DFT results

## amorphous SiO2 with 4.1 OH per nm², reaction C2F3O2* + H2O → CF3COOH + OH* at a full inhibitor layer of CF3COOH (bound by CF3COOH + OH* → C2O2F3* + H2O; 3.4 per nm²), 1.45 nm² cell
r2SCAN+rVV10 results
remark: this method missed its lab check on layers' densities and losses; one patch of a glass that a learned potential made; the slab has a lower form
reaction energy (from the separated reactants to the adsorbed products): -0.44 eV
reaction energy (from the separated reactants to the separated products): 0.40 eV
reaction energy (from the separated reactants to the separated products, with the surface annealed): 0.01 eV
desorption energy of the gaseous product: 0.84 eV

## aminated (001) facet of monoclinic HfO2 with bridge sites occupied by NH2 at 3.8 groups/nm² and OH at 3.8 groups/nm², reaction N-H* + MoCl5 → N-MoCl4* + HCl, in-plane cell area 1.06 nm², pressure of the gas 10 Pa
transition-state theory on r2SCAN+rVV10 results
remark: this method missed its lab check on sticking probabilities; other bonds change too; the adsorbed molecule has a nearly broken bond; the slab has a lower form; with estimated vibrations
log10 of the net rate per site in s⁻¹, ignoring competing reactions (150 °C): 1.9
log10 of the net rate per site in s⁻¹, ignoring competing reactions (250 °C): 3.9
log10 of the net rate per site in s⁻¹, ignoring competing reactions (350 °C): 4.1
log10 of the net rate per site in s⁻¹, ignoring competing reactions (450 °C): 4.0

## bare W(110), dimethylbis(methylcyclopentadienyl)hafnium adsorbed on a full inhibitor layer of acetic acid (bound by AcOH → C2H3O2* + ½ H2; 7.4 per nm²), 1.48 nm² cell, gas at 10 Pa
transition-state theory on r2SCAN+rVV10 results
remark: not checked against measurements; with estimated vibrations
log10 of the equilibrium fractional coverage by the intact molecule, ignoring reactions (250 °C): -10.8

## pristine Ru(0001), reaction [C4H8S]H* + RuO4 → [C4H8S]ORuO2(OH)* at a full inhibitor layer of butanethiol (bound by BuSH → C4H9S* + ½ H2; 5.7 per nm²), in-plane cell area 1.57 nm², pressure of the gas 10 Pa
transition-state theory on r2SCAN+rVV10 results
remark: not checked against measurements; each molecule is taken to wait as the bound ion; the adsorbed precursor is ionized, so this holds only at about one per cell; with estimated vibrations
log10 of the net rate per site in s⁻¹, ignoring competing reactions (250 °C): -2.3
log10 of the net rate per site in s⁻¹, ignoring competing reactions (350 °C): -1.8

## clean TiN(100) surface, inhibitor layer of CF3C2H4SH (bound by CF3C2H4SH → C3H4SF3* + ½ H2), simulation cell cross-section 1.78 nm²
rev-vdW-DF2//r2SCAN+rVV10 results
remark: r2SCAN+rVV10 missed its lab check on layers' densities and losses
reaction energy per added molecule (from 0 to 0.6 per nm²): -1.35 eV

## β-Si3N4(0001) with 6.0 OH and 6.0 NH per nm², carrying the product of O-H* + Mo(PhEt)2 → O-Mo(PhEt)(PhEt·H)*, reaction Mo(PhEt)(PhEt·H)* + H2 → MoH(PhEt)(PhEt·H)* + H* (with that H on an atom that held the fragment), in-plane cell area 1.50 nm², pressure of the gas 10 Pa
transition-state theory on r2SCAN+rVV10 results
remark: not checked against measurements; a lower path may exist; the reference surface relaxed to a lower form; the slab has a lower form; the surface rearranged as it relaxed
Arrhenius activation energy of the reaction from the adsorbed state (250 °C): 0.98 eV
log10 of the prefactor of the reaction from the adsorbed state in s⁻¹ (250 °C): 10.8
log10 of the rate constant of the reaction from the adsorbed state in s⁻¹ (250 °C): 1.4
log10 of the forward rate per site in s⁻¹, ignoring the reverse reaction (250 °C): -6.4

## pristine Cu(111), tris(tert-butoxy)(hydroxy)silane adsorbed, simulation cell cross-section 1.48 nm²
rev-vdW-DF2//r2SCAN+rVV10 results
remark: this method missed its lab check on desorption
molecular adsorption energy (negative if bound): -0.94 eV